Relaxed structures from a DFT study of these cases:
- bis(N,N'-diisopropylacetamidinato)cobalt adsorbed on a full inhibitor layer of (dimethylamino)trimethylsilane (bound by SiMe3(NMe2) + H* → SiC3H9* + C2H7N; 0.7 per nm²) on methylated amorphous SiO2 (a model of SiOCH), with 2.8 Si-CH3 and 1.4 OH per nm²
- the reaction O-H* + Co(iPr-amd)2 → O-Co(iPr-amd)* + HiPr-amd (Co(iPr-amd)2 = bis(N,N'-diisopropylacetamidinato)cobalt) at a full inhibitor layer of (dimethylamino)trimethylsilane (bound by SiMe3(NMe2) + H* → SiC3H9* + C2H7N; 0.7 per nm²) on methylated amorphous SiO2 (a model of SiOCH), with 2.8 Si-CH3 and 1.4 OH per nm²
- the reaction O-[C3H9Si]* + Co(iPr-amd)2 → O-Co(iPr-amd)* + [C3H9Si]iPr-amd (Co(iPr-amd)2 = bis(N,N'-diisopropylacetamidinato)cobalt) at a full inhibitor layer of (dimethylamino)trimethylsilane (bound by SiMe3(NMe2) + H* → SiC3H9* + C2H7N; 0.7 per nm²) on methylated amorphous SiO2 (a model of SiOCH), with 2.8 Si-CH3 and 1.4 OH per nm²

They can include metastable forms and reference structures, such as a clean host or a free molecule. Learned potentials proposed many of the starting structures, and made any amorphous part.

A slab (C15CoH44N2O56Si30, net moment 3 μB), relaxed in r2SCAN+rVV10 with the first 34 atoms held:
148
Lattice="12.0481 0 0 -0.1842 12.0409 0 0 0 30" pbc="T T F"
H 6.495 8.504 6
H 1.397 2.37 6.221
H 5.891 4.253 6.189
H 11.44 11.547 6.235
O 0.269 11.591 6.618
O 0.771 2.226 6.933
O 8.161 3.645 7.092
H 10.633 4.226 7.212
Si 6.606 3.958 7.436
Si 6.571 8.685 7.449
Si 0.771 0.764 7.654
O 7.192 10.182 7.744
H 2.94 4.14 7.884
Si 9.444 3.98 8.027
O 5.941 2.668 8.148
O 7.549 7.546 8.092
O 5.076 8.57 8.086
O 2.237 0.405 8.21
O 6.488 5.182 8.481
O 9.145 0.083 8.704
O 11.695 0.874 8.784
O 9.067 5.368 8.81
O 3.884 10.753 8.875
O 9.703 2.679 8.951
Si 7.654 6.183 8.968
Si 7.948 10.878 9.001
Si 3.326 0.06 9.346
Si 10.2 1.178 9.301
Si 4.285 9.267 9.312
O 8.806 9.659 9.647
O 2.968 8.441 9.835
O 6.863 11.426 10.101
O 5.329 9.28 10.562
O 2.308 11.819 10.685
Si 3.035 4.279 9.319
O 3.063 5.877 9.438
O 4.474 1.159 9.661
Si 5.37 2.507 9.662
O 4.393 3.737 9.998
O 1.823 3.537 10.103
Si 2.863 7.008 10.538
O 7.317 6.358 10.552
O 6.551 2.624 10.769
O 10.353 1.096 10.903
O 1.387 6.747 11.166
Si 9.173 9.467 11.213
O 11.758 3.269 11.519
Si 1.325 3.272 11.623
O 4.117 7.038 11.579
O 8.994 7.933 11.613
O 10.652 9.971 11.559
O 9.062 3.201 11.719
Si 7.093 11.505 11.725
Si 10.463 2.382 11.891
Si 4.983 8.389 11.92
O 7.959 0.884 12.035
Si 7.63 2.463 11.964
Si 7.691 7.036 11.973
Si 1.956 0.246 12.126
O 8.139 10.343 12.097
O 1.944 1.882 12.219
O 0.267 11.784 12.322
O 1.779 4.547 12.549
O 6.417 7.931 12.496
Si 1.177 6.068 12.621
O 5.88 11.369 12.799
O 4.051 9.242 12.926
Si 11.377 10.596 12.856
O 11.728 5.977 13.23
O 8.1 6.1 13.221
O 2.63 11.51 13.254
O 10.708 1.892 13.403
O 7.136 2.877 13.446
O 0.173 9.36 13.488
O 1.918 7.159 13.586
H 4.222 5.781 13.864
H 10.166 8.333 13.856
O 10.345 11.306 13.902
H 8.589 9.091 13.979
Si 3.316 10.229 13.98
H 3.867 4.09 14.248
Si 1.101 8.352 14.363
Si 10.252 0.776 14.474
C 9.268 8.403 14.464
Si 5.846 11.465 14.463
C 4.301 5.013 14.634
Si 8.617 6.696 14.688
O 8.69 1.05 14.791
Si 7.362 2.019 14.83
H 5.364 4.845 14.824
O 6.108 0.981 14.919
Si 11.516 6.011 14.877
O 2.277 9.35 14.898
O 4.411 10.877 14.954
H 1.203 4.258 15.204
O 9.944 5.85 15.167
H 6.867 9.394 15.241
H 8.104 10.665 15.165
O 0.127 7.484 15.356
H 9.547 8.818 15.434
C 7.065 10.458 15.388
H 11.631 3.722 15.621
C 0.276 4.565 15.688
H 2.57 5.731 15.667
O 11.128 0.989 15.802
O 7.516 6.563 15.823
C 3.601 5.457 15.911
H 8.42 3.691 16.248
C 7.474 3.143 16.272
H 6.679 3.887 16.277
N 4.282 6.631 16.414
H 6.883 10.678 16.444
H 3.125 3.435 16.547
H 11.288 10.032 16.575
H 0.86 10.735 16.568
H 0.486 4.742 16.744
Co 6.109 7.238 16.712
C 3.588 4.337 16.953
C -0.085 10.7 17.116
H 7.428 2.571 17.201
H 4.611 4.09 17.245
Si 11.425 0.366 17.302
C 3.838 7.468 17.342
H 1.806 6.777 17.393
H 1.516 1.57 17.537
H 4.8 11.054 17.56
N 4.823 8.284 17.739
H 3.167 10.432 17.702
H 8.898 11.724 17.704
H 2.021 8.479 17.812
H 3.041 4.629 17.852
C 2.454 7.482 17.907
C 0.596 1.505 18.123
H 0.111 10.251 18.094
C 9.813 0.299 18.236
H 0.191 2.515 18.221
H 9.385 1.298 18.348
C 4.096 10.589 18.251
H 6.735 9.865 18.715
C 4.664 9.275 18.788
H 2.476 7.235 18.971
H 0.861 1.15 19.122
H 3.902 11.284 19.072
H 9.759 11.916 19.234
H 3.969 8.887 19.549
C 6.014 9.5 19.452
H 6.403 8.571 19.872
H 5.939 10.241 20.25

A slab (C7H28O56Si30), relaxed in r2SCAN+rVV10 with the first 34 atoms held:
121
Lattice="12.0481 0 0 -0.1842 12.0409 0 0 0 27.5" pbc="T T F"
H 6.495 8.504 6
H 1.397 2.37 6.221
H 5.891 4.253 6.189
H 11.44 11.547 6.235
O 0.269 11.591 6.618
O 0.771 2.226 6.933
O 8.161 3.645 7.092
H 10.633 4.226 7.212
Si 6.606 3.958 7.436
Si 6.571 8.685 7.449
Si 0.771 0.764 7.654
O 7.192 10.182 7.743
H 2.94 4.14 7.884
Si 9.444 3.98 8.027
O 5.941 2.668 8.148
O 7.549 7.546 8.092
O 5.076 8.57 8.086
O 2.237 0.405 8.21
O 6.488 5.182 8.481
O 9.145 0.083 8.704
O 11.695 0.874 8.784
O 9.067 5.368 8.81
O 3.884 10.753 8.875
O 9.703 2.679 8.951
Si 7.654 6.183 8.968
Si 7.948 10.878 9
Si 3.326 0.06 9.347
Si 10.2 1.178 9.301
Si 4.285 9.267 9.312
O 8.806 9.659 9.647
O 2.968 8.441 9.835
O 6.863 11.426 10.101
O 5.329 9.28 10.562
O 2.308 11.819 10.685
Si 3.015 4.298 9.331
O 3.012 5.893 9.466
O 4.473 1.164 9.663
Si 5.367 2.515 9.67
O 4.383 3.745 9.99
O 1.803 3.6 10.155
O 7.305 6.466 10.515
Si 2.851 7.023 10.579
O 6.539 2.633 10.806
O 10.325 1.085 10.904
Si 9.201 9.484 11.214
O 1.41 6.789 11.289
O 10.678 10.034 11.483
O 11.731 3.252 11.551
O 4.137 7.03 11.581
Si 1.301 3.313 11.671
O 9.02 7.97 11.721
Si 7.09 11.469 11.715
Si 10.47 2.324 11.937
O 9.046 3.152 11.879
Si 4.971 8.399 11.917
Si 7.579 2.415 12.035
Si 7.675 7.093 11.951
Si 2.006 0.294 12.131
O 7.93 0.85 12.055
O 8.173 10.353 12.097
O 1.975 1.928 12.218
O 0.315 11.838 12.338
O 6.41 7.966 12.518
O 1.685 4.573 12.65
O 5.86 11.272 12.744
Si 1.157 6.12 12.752
Si 11.434 10.61 12.788
O 3.979 9.243 12.87
O 7.999 5.961 13.031
O 0.281 9.358 13.28
O 2.738 11.61 13.255
O 10.767 1.808 13.426
O 11.695 6.131 13.352
O 7.067 2.763 13.535
H 9.217 3.89 13.739
O 1.93 7.167 13.743
O 10.412 11.237 13.896
Si 3.356 10.275 13.955
Si 1.135 8.478 14.341
Si 5.957 11.257 14.411
Si 10.311 0.695 14.514
O 9.177 4.283 14.621
Si 8.499 5.771 14.571
H 8.262 10.361 14.677
O 8.752 0.989 14.799
H 7.019 9.12 14.753
O 6.203 0.74 14.931
Si 7.371 1.862 14.901
Si 11.293 6.491 14.928
O 9.703 6.816 14.949
O 2.265 9.496 14.88
C 7.266 10.14 15.05
O 4.525 10.717 14.951
H 2.172 0.897 15.267
H 6.229 5.459 15.428
O 0.055 7.861 15.376
H 1.638 2.539 15.63
H 11.447 4.174 15.731
C 7.101 6.043 15.728
H 6.82 7.098 15.711
O 11.126 0.876 15.867
C 1.838 1.558 16.07
H 0.864 5.107 16.114
C 11.821 5.142 16.062
H 7.276 10.186 16.141
C 7.262 2.761 16.495
H 6.357 3.365 16.554
H 8.127 3.39 16.687
H 0.664 10.512 16.701
H 2.676 1.667 16.763
H 7.359 5.786 16.756
Si 0.336 0.884 16.935
H 11.451 5.331 17.072
H 7.201 2 17.276
C 0.424 11.184 17.526
H 11.635 2.983 18.013
H 11.58 10.797 18.024
H 1.253 11.136 18.235
C 11.879 1.976 18.355
H 11.001 1.572 18.865
H 0.634 2.058 19.091

A slab (C23CoH62N4O56Si30, net moment 3 μB), relaxed in r2SCAN+rVV10 with the first 34 atoms held:
176
Lattice="12.0481 0 0 -0.1842 12.0409 0 0 0 30" pbc="T T F"
H 6.495 8.504 6
H 1.397 2.37 6.221
H 5.891 4.253 6.189
H 11.44 11.547 6.236
O 0.269 11.591 6.618
O 0.771 2.226 6.933
O 8.161 3.645 7.092
H 10.633 4.226 7.212
Si 6.606 3.958 7.436
Si 6.571 8.685 7.449
Si 0.771 0.764 7.654
O 7.192 10.182 7.744
H 2.94 4.14 7.884
Si 9.444 3.98 8.027
O 5.941 2.668 8.148
O 7.549 7.546 8.092
O 5.076 8.57 8.086
O 2.237 0.405 8.21
O 6.488 5.182 8.481
O 9.145 0.083 8.704
O 11.695 0.874 8.784
O 9.067 5.368 8.81
O 3.884 10.753 8.875
O 9.703 2.679 8.951
Si 7.654 6.183 8.968
Si 7.948 10.878 9.001
Si 3.326 0.06 9.346
Si 10.2 1.178 9.301
Si 4.285 9.267 9.312
O 8.806 9.659 9.647
O 2.968 8.441 9.835
O 6.863 11.426 10.101
O 5.329 9.28 10.562
O 2.308 11.819 10.685
Si 3.012 4.29 9.327
O 3.047 5.889 9.423
O 4.478 1.156 9.661
Si 5.365 2.511 9.662
O 4.37 3.729 9.997
O 1.785 3.619 10.153
O 7.33 6.457 10.522
Si 2.865 7.007 10.541
O 6.559 2.636 10.764
O 10.321 1.091 10.913
O 1.405 6.759 11.206
Si 9.187 9.512 11.228
O 11.733 3.216 11.59
O 4.146 7.005 11.552
O 10.621 10.136 11.562
Si 1.301 3.304 11.672
O 9.04 7.988 11.72
Si 7.061 11.472 11.712
O 9.04 3.139 11.913
Si 4.984 8.368 11.899
Si 10.464 2.298 11.992
Si 7.565 2.413 12.014
Si 7.709 7.091 11.952
Si 2.013 0.293 12.135
O 7.91 0.846 12.05
O 8.112 10.331 12.104
O 2.01 1.93 12.204
O 0.32 11.867 12.394
O 6.419 7.934 12.509
O 1.68 4.58 12.638
Si 1.141 6.126 12.675
O 5.814 11.286 12.724
O 3.993 9.2 12.861
Si 11.375 10.698 12.882
O 8.064 5.979 13.045
O 2.772 11.58 13.221
O 11.67 6.163 13.254
O 0.185 9.403 13.354
O 10.732 1.834 13.505
O 6.954 2.777 13.469
O 1.906 7.201 13.642
H 9.172 3.829 13.783
Si 3.367 10.243 13.925
O 10.409 11.339 14.026
Si 1.109 8.478 14.301
Si 5.934 11.257 14.386
H 7.13 9.178 14.515
Si 8.52 5.755 14.592
Si 10.233 0.8 14.685
O 9.106 4.231 14.66
H 8.282 10.492 14.705
O 8.625 1.065 14.762
O 2.258 9.478 14.839
O 6.098 0.74 14.907
Si 7.238 1.899 14.85
Si 11.36 6.414 14.869
O 4.528 10.657 14.947
O 9.776 6.716 15.018
C 7.284 10.158 14.971
H 1.453 0.442 15.055
H 2.699 1.688 15.073
H 0.982 2.11 15.313
H 6.211 5.623 15.409
O 0.106 7.78 15.366
C 1.756 1.374 15.53
H 1.062 4.875 15.498
H 11.539 4.072 15.651
C 7.119 6.141 15.719
H 6.926 7.215 15.677
C 0.024 5.009 15.819
O 10.879 1.02 16.104
H 7.222 10.046 16.053
H 6.015 3.424 16.295
C 6.955 2.874 16.373
H 0.763 10.834 16.371
H 7.758 3.562 16.599
H 7.336 5.88 16.756
H 0.039 5.223 16.887
H 3.894 11.864 17.145
H 6.862 2.162 17.194
H 9.757 4.248 17.159
H 11.224 9.076 17.182
H 10.525 10.703 17.167
H 4.421 1.532 17.277
H 1.598 8.758 17.276
Si 2 1.187 17.357
C 0.618 10.65 17.437
C 11.277 10.067 17.634
H 6.332 11.488 17.592
C 3.786 0.733 17.672
H 2.207 3.59 17.737
H 2.694 10.033 17.793
C 1.678 9.65 17.896
Co 10.7 1.118 18.026
H 8.576 10.277 17.962
H 6.303 9.812 18.148
N 0.692 12.016 18.056
C 1.643 2.796 18.234
H 0.585 3.067 18.181
C 9.808 4.562 18.201
H 9.536 5.618 18.273
C 6.587 10.83 18.425
H 10.846 4.457 18.529
N 8.917 0.133 18.656
H 4.021 0.616 18.732
H 11.043 9.976 18.698
C 8.088 10.874 18.74
N 9.285 2.301 18.839
H 7.879 3.856 18.762
H 1.512 9.337 18.928
H 6.28 1.217 19.123
C 8.438 1.283 19.074
C 8.92 3.691 19.072
H 1.939 2.785 19.284
H 5.974 11.111 19.283
C 0.767 0.037 19.465
C 7.114 1.475 19.774
H 2.505 11.161 19.761
N 11.782 0.66 19.896
H 7.991 9.129 20.023
H 6.975 2.5 20.103
C 8.358 10.157 20.065
H 9.427 10.131 20.281
C 1.667 11.513 20.349
C 9.04 4.148 20.531
H 7.06 0.822 20.648
H 8.72 5.19 20.621
H 10.076 4.086 20.867
H 7.852 10.66 20.893
H 2.21 0.234 21.045
H 11.886 3.043 20.995
H 1.291 10.681 20.95
H 8.432 3.551 21.211
C 11.664 0.926 21.338
H 9.649 1.683 21.298
H 1.342 2.255 21.468
C 0.265 2.275 21.641
H 9.569 11.983 21.561
C 10.216 0.899 21.792
H 0.152 0.149 21.894
H 0.09 2.555 22.681
H 10.173 1.057 22.871

A slab (C12CoH36N2O56Si29, net moment 3 μB), relaxed in r2SCAN+rVV10 with the first 34 atoms held:
136
Lattice="12.0481 0 0 -0.1842 12.0409 0 0 0 30" pbc="T T F"
H 6.495 8.504 6
H 1.397 2.37 6.221
H 5.891 4.253 6.189
H 11.44 11.547 6.236
O 0.269 11.591 6.618
O 0.771 2.226 6.933
O 8.161 3.645 7.092
H 10.633 4.226 7.212
Si 6.606 3.958 7.436
Si 6.571 8.685 7.449
Si 0.771 0.764 7.654
O 7.192 10.182 7.744
H 2.94 4.14 7.884
Si 9.444 3.98 8.027
O 5.941 2.668 8.148
O 7.549 7.546 8.092
O 5.076 8.57 8.086
O 2.237 0.405 8.21
O 6.488 5.182 8.481
O 9.145 0.083 8.704
O 11.695 0.874 8.784
O 9.067 5.368 8.81
O 3.884 10.753 8.875
O 9.703 2.679 8.951
Si 7.654 6.183 8.968
Si 7.948 10.878 9.001
Si 3.326 0.06 9.346
Si 10.2 1.178 9.301
Si 4.285 9.267 9.312
O 8.806 9.659 9.647
O 2.968 8.441 9.835
O 6.863 11.426 10.101
O 5.329 9.28 10.562
O 2.308 11.819 10.685
Si 3.017 4.298 9.331
O 3.012 5.893 9.47
O 4.473 1.164 9.661
Si 5.368 2.514 9.67
O 4.386 3.747 9.989
O 1.804 3.598 10.15
O 7.306 6.46 10.518
Si 2.847 7.024 10.58
O 6.535 2.624 10.814
O 10.323 1.086 10.902
Si 9.202 9.481 11.213
O 1.404 6.793 11.29
O 11.726 3.263 11.531
O 10.68 10.025 11.48
O 4.131 7.034 11.585
Si 1.296 3.314 11.664
O 9.018 7.967 11.72
Si 7.093 11.468 11.713
Si 10.467 2.333 11.925
O 9.041 3.159 11.861
Si 4.967 8.402 11.918
Si 7.584 2.411 12.037
Si 7.674 7.092 11.952
Si 2.001 0.294 12.131
O 7.936 0.845 12.066
O 8.169 10.346 12.096
O 1.964 1.929 12.211
O 0.313 11.83 12.329
O 6.406 7.962 12.517
O 1.685 4.574 12.642
O 5.858 11.273 12.738
Si 1.158 6.12 12.752
Si 11.425 10.611 12.788
O 3.978 9.25 12.871
O 8.004 5.968 13.042
O 0.265 9.356 13.295
O 2.734 11.618 13.259
O 10.758 1.827 13.412
O 11.7 6.12 13.367
O 7.09 2.756 13.545
O 1.929 7.174 13.739
H 9.231 3.88 13.767
O 10.388 11.246 13.872
Si 3.351 10.284 13.956
Si 1.135 8.482 14.345
Si 5.96 11.248 14.401
Si 10.361 0.71 14.522
O 9.179 4.287 14.641
Si 8.508 5.777 14.578
H 7.067 9.112 14.673
H 8.268 10.397 14.718
O 6.241 0.723 14.934
O 8.799 1.014 14.858
Si 7.4 1.855 14.908
Si 11.306 6.481 14.942
O 2.265 9.499 14.883
O 4.527 10.721 14.949
O 9.716 6.814 14.967
C 7.264 10.123 15.032
O 0.072 7.849 15.391
H 6.242 5.465 15.458
C 7.113 6.057 15.742
H 6.828 7.111 15.713
O 11.291 0.867 15.799
H 11.405 4.175 15.82
H 0.874 5.058 16.085
C 11.832 5.14 16.091
H 7.22 10.114 16.125
C 7.231 2.769 16.492
H 6.285 3.308 16.543
H 8.049 3.458 16.674
H 9.595 9.96 16.658
H 7.381 5.813 16.771
H 11.529 5.386 17.112
H 7.225 2.017 17.286
H 9.5 8.383 17.443
H 11.037 9.256 17.385
C 9.957 9.372 17.501
Co 11.219 0.656 17.579
H 9.835 3.776 18.298
C 9.641 10.049 18.825
N 10.17 11.4 18.78
H 0.255 3.557 18.914
H 8.547 10.086 18.948
N 10.741 1.444 19.303
C 9.574 3.598 19.344
H 8.593 3.121 19.365
C 10.085 0.334 19.642
H 9.503 4.562 19.854
H 11.325 9.209 19.874
C 10.64 2.716 19.991
C -0.047 3.399 19.952
H 9.854 8.229 19.978
C 10.239 9.251 19.983
H 0.711 2.782 20.436
H 11.966 4.37 20.45
H 8.314 11.404 20.707
C 9.154 0.225 20.81
H 8.548 1.126 20.907
H 10.368 2.541 21.041
H 10.01 9.696 20.952
H 9.724 0.111 21.735

A molecule (C11H26N2Si), relaxed in r2SCAN+rVV10:
40
C11H26N2Si
Si 0.166 0.863 -1.494
C -1.6 1.325 -1.894
H -2.137 0.47 -2.313
H -2.137 1.666 -1.011
H -1.618 2.118 -2.647
C 1.136 2.263 -0.717
H 1.869 1.875 -0.006
H 0.48 2.94 -0.169
H 1.673 2.834 -1.478
C 0.989 0.52 -3.154
H 2.01 0.142 -3.056
H 1.049 1.468 -3.696
H 0.432 -0.172 -3.79
C -0.404 -3.029 -1.009
C 0.644 -1.936 -1.221
C 2.072 -2.415 -0.949
N 0.317 -0.658 -0.569
C -0.088 -0.529 0.745
C 0.154 -1.628 1.751
N -0.633 0.597 1.036
C -1.002 0.943 2.393
C -2.28 1.773 2.347
C 0.129 1.73 3.056
H -1.405 -2.633 -1.187
H -0.38 -3.458 -0.008
H -0.23 -3.843 -1.715
H 0.612 -1.707 -2.286
H 2.307 -3.268 -1.591
H 2.783 -1.618 -1.167
H 2.227 -2.729 0.083
H -0.79 -2.091 2.046
H 0.813 -2.404 1.383
H 0.6 -1.204 2.651
H -1.205 0.049 3.001
H -2.596 2.062 3.351
H -2.113 2.678 1.76
H -3.088 1.211 1.876
H 0.338 2.631 2.477
H -0.141 2.024 4.072
H 1.047 1.141 3.099
